r²SCAN ΔSCF predicts that Cl on O's site next to La on Zr's site in monoclinic ZrO2 (space group P21/c) (charge 0, on the O site with 3 Zr at 2.05 to 2.16 Å, atom: Zr with 6 O at 2.05 to 2.30 Å and 1 Cl at 2.46 Å, 2.5 Å from the defect) (remark: such values missed their lab check, which had only other elements) has a Zr 3d core-level shift (CLS) referenced to the ideal bulk crystal of 0.02 eV, an initial-state component of the zirconium 3d XPS chemical shift, referenced to the defect-free host of 0.09 eV and a ΔEB(Zr 3d) due to final-state effects (vs. the pristine host) of -0.07 eV.
PBEsol ΔSCF on HSE06 geometries predicts that a Zr atom (bonded to 5 O at 2.03 to 2.14 Å; 2.1 Å from the defect's centre; 0.9 Å into the amorphous ZrO2 from the interface) at an O vacancy (charge 0; 1.9 Å into the amorphous ZrO2 from the interface) in a stack of a-ZrO2/a-Al2O3 stack (remark: atoms' shifts narrowly missed their lab check; one small model of the interface) has a Zr 3d chemical shift from the average binding energy in the bulk-like region of the amorphous ZrO2 in the absence of the defect of -0.90 eV, an initial-state (IS) core-level shift ΔEIS of Zr 3d, with the mean binding energy inside the defect-free amorphous ZrO2 taken as zero of -0.47 eV and a Zr 3d binding energy shift arising from final-state effects, relative to the average line inside the amorphous ZrO2 in the absence of the defect of -0.43 eV.
r²SCAN ΔSCF on HSE06 geometries predicts that a Zr atom (bonded to 6 O at 1.92 to 2.25 Å; 2.2 Å from the defect's centre; 4.7 Å into the amorphous Hf0.5Zr0.5O2 from the other interface) at an O vacancy (charge +2; 5.6 Å into the amorphous Hf0.5Zr0.5O2 from the interface) in a stack of a-Hf0.5Zr0.5O2/a-SiO2 stack (remark: atoms' shifts narrowly missed their lab check; one small model of the interface; includes a wider rearrangement of the stack) has a Zr 3d chemical shift from the average binding energy in the bulk-like region of the amorphous Hf0.5Zr0.5O2 in the absence of the defect of 0.25 eV.